Q: What does optB88-vdW//rev-vdW-DF2 give for SiCl(CH3)3 adsorbed on Ir(111) (remark: the same calculation in rev-vdW-DF2 missed its lab check)?
A: The adsorption energy E_ads (negative = bound) is -0.71 eV and the formation energy with CH4(g), SiH4(g), HCl(g) and H2(g) as reference species is -1.09 eV.

Q: What does vdW-DF2 give for SiF2 adsorbate on a clean TiN(100) substrate (molecular adsorbate, areal density 0.86 nm⁻²) (remark: the same calculation in r2SCAN+rVV10 missed its lab check)?
A: The adsorption energy (negative if bound) is -1.44 eV.